Ba4Cu (Fdd2) by MACE-MPA-0 (machine-learned potential) (remark: without LO-TO splitting) => highest Γ-point phonon frequency 114 cm^-1
CoMn5 (Amm2) by PET-OMat-S (machine-learned potential) (remark: without LO-TO splitting) => highest Γ-point phonon frequency 279 cm^-1
AlNaS2 (R3m) by PET-MAD-S 1.6 (machine-learned potential) (remark: without LO-TO splitting) => highest Γ-point phonon frequency 455 cm^-1
Al4CoNb2 (Cm) by PET-OMat-S (machine-learned potential) (remark: without LO-TO splitting) => highest Γ-point phonon frequency 352 cm^-1
NbMo (C2/m) by PBEsol (remark: without LO-TO splitting) => highest Γ-point phonon frequency 254 cm^-1
GaPtIrFe (F-43m) by PBEsol (remark: without LO-TO splitting) => highest Γ-point phonon frequency 209 cm^-1
HfSn2O4 (P42/mbc) by PBEsol (remark: without LO-TO splitting) => highest Γ-point phonon frequency 645 cm^-1
SnCe2LaO (P4/mmm) by r2SCAN (remark: doubtful; without LO-TO splitting) => highest Γ-point phonon frequency 355 cm^-1